* AgPbSeI (R3m): r2SCAN meta-GGA volume 29 Å³ per atom